* LiTiNO (Pmmn), neutral O vacancy, 32-atom cell: MS-PBEl (remark: doubtful: the moment doesn't fit the electron count, so bands are partly filled on this k-mesh) computed largest eigenvalue gap in the neighborhood of the Fermi level 0.962 eV, computed ε(lowest unoccupied) − ε(highest occupied) 0.000 eV
* Sr3VN3 (Cmcm): evGW0@r2SCAN computed largest eigenvalue gap in the neighborhood of the Fermi level 1.407 eV, computed ε(lowest unoccupied) − ε(highest occupied) 1.407 eV
* AuAsS4 (P-1): HSE06+D3(BJ) computed largest eigenvalue gap in the neighborhood of the Fermi level 1.914 eV, computed ε(lowest unoccupied) − ε(highest occupied) 1.914 eV
* Dion–Jacobson layered perovskite CsSr2Nb3O10, Ir substituting for Nb (Ir_Nb) (6-fold site), 1/6 substitution: RS-DDH computed largest eigenvalue gap in the neighborhood of the Fermi level 0.877 eV, computed ε(lowest unoccupied) − ε(highest occupied) 0.000 eV, net spin magnetization integrated over the cell 2 Bohr magnetons, maximum local spin moment 1.091 Bohr magnetons
* Pb4S3Se (P2/m), neutral S vacancy (V_S) (site 1 of 3), simulation box of 32 atoms: HSE06 computed largest eigenvalue gap in the neighborhood of the Fermi level 0.331 eV, computed ε(lowest unoccupied) − ε(highest occupied) 0.331 eV
* MgSnGe2O7 (C2), S substituting for O (S_O) (site 3 of 4), 14.3% S doping: HSE06 computed largest eigenvalue gap in the neighborhood of the Fermi level 3.651 eV, computed ε(lowest unoccupied) − ε(highest occupied) 3.651 eV
* CsNaHgTe2 (I-4m2), neutral Te-on-Hg antisite defect (Te_Hg), simulation box of 45 atoms: DD-RSH-CAM computed largest eigenvalue gap in the neighborhood of the Fermi level 1.489 eV, computed ε(lowest unoccupied) − ε(highest occupied) 1.489 eV
* In2AlN3 (P63mc): PBEsol+D3 computed largest eigenvalue gap in the neighborhood of the Fermi level 0.544 eV, computed ε(lowest unoccupied) − ε(highest occupied) 0.544 eV
* chalcopyrite ZnSnP2 (I-42d): B3PW91 computed largest eigenvalue gap in the neighborhood of the Fermi level 2.106 eV, computed ε(lowest unoccupied) − ε(highest occupied) 2.106 eV [measured: band gap = 1.66 eV]
* SnGe4SiN8 (I-4), neutral N vacancy (next to 2 Ge and 1 Si), 28-atom cell: DD-RSH-CAM (remark: doubtful: a hybrid seldom loses a moment, so this one has probably kept a false state from its start) computed largest eigenvalue gap in the neighborhood of the Fermi level 1.901 eV, computed ε(lowest unoccupied) − ε(highest occupied) 0.000 eV, net spin magnetization integrated over the cell 0.000 Bohr magnetons, maximum local spin moment 0.000 Bohr magnetons
* CdZn2S3 (Cm): BEEF-vdW computed largest eigenvalue gap in the neighborhood of the Fermi level 1.756 eV, computed ε(lowest unoccupied) − ε(highest occupied) 1.756 eV
* AuAgC4N4 (P2/c), Cu substituting for Ag (Cu_Ag), 1/4 substitution: DD-r2SCANH computed largest eigenvalue gap in the neighborhood of the Fermi level 4.800 eV, computed ε(lowest unoccupied) − ε(highest occupied) 4.800 eV
* CdHg2Zn3Te6 (Cm): HSE06 computed largest eigenvalue gap in the neighborhood of the Fermi level 1.167 eV, computed ε(lowest unoccupied) − ε(highest occupied) 1.167 eV
* CdZnO2 (R3m), Cl substituting for O (Cl_O) (next to 3 Cd and 1 Zn), 1/16 substitution: r2SCAN+rVV10 computed largest eigenvalue gap in the neighborhood of the Fermi level 0.318 eV, computed ε(lowest unoccupied) − ε(highest occupied) 0.000 eV
* monoclinic Ag2CO3, Ru substituting for Ag (Ru_Ag), 1/12 substitution: HSE06 (remark: doubtful) computed largest eigenvalue gap in the neighborhood of the Fermi level 1.200 eV [measured: undoped Ag2CO3 (monoclinic, P21/m): band gap = 2.5 eV]
* cubic BAs (F-43m), Zn substituting for B, 1 in 16: HSE06 computed largest eigenvalue gap in the neighborhood of the Fermi level 1.575 eV, computed ε(lowest unoccupied) − ε(highest occupied) 0.000 eV [measured: undoped BAs (F-43m): band gap = 1.8 eV (approximate value)]
* LaAs5 (P2_1/m): HSE06 computed largest eigenvalue gap in the neighborhood of the Fermi level 0.211 eV, computed ε(lowest unoccupied) − ε(highest occupied) 0.211 eV
* AlB4N5 (I-4), Pb substituting for Al, 1 in 4: HSE06 computed largest eigenvalue gap in the neighborhood of the Fermi level 3.704 eV, computed ε(lowest unoccupied) − ε(highest occupied) 1.429 eV, net spin magnetization integrated over the cell 1 Bohr magnetons, maximum local spin moment 0.197 Bohr magnetons
* Ge8S3SeTe4 (P1): HISS computed largest eigenvalue gap in the neighborhood of the Fermi level 0.881 eV, computed ε(lowest unoccupied) − ε(highest occupied) 0.881 eV
* Cd7HgS4Se4 (P1), neutral Cd vacancy (site 2 of 7), 32-atom cell: LDA computed largest eigenvalue gap in the neighborhood of the Fermi level 0.564 eV, computed ε(lowest unoccupied) − ε(highest occupied) 0.000 eV
* perovskite KNiF3: vdW-DF2 computed largest eigenvalue gap in the neighborhood of the Fermi level 1.832 eV, computed ε(lowest unoccupied) − ε(highest occupied) 1.832 eV [measured: band gap = 6.2 eV (cubic perovskite, approximate value)]
* InAl3PAs3 (Pmm2), neutral As-on-P antisite defect (As_P), simulation box of 32 atoms: r2SCAN computed largest eigenvalue gap in the neighborhood of the Fermi level 1.635 eV, computed ε(lowest unoccupied) − ε(highest occupied) 1.635 eV
* W3MoSe5Te3 (P1), Cl substituting for Te (Cl_Te) (next to 3 W), 1/12 substitution: HSE06 computed largest eigenvalue gap in the neighborhood of the Fermi level 1.202 eV, computed ε(lowest unoccupied) − ε(highest occupied) 0.000 eV
* In3Al3P2As4 (C222), S substituting for As (S_As), 25% S doping: r2SCAN+D3(BJ)-ATM computed largest eigenvalue gap in the neighborhood of the Fermi level 1.456 eV, computed ε(lowest unoccupied) − ε(highest occupied) 0.000 eV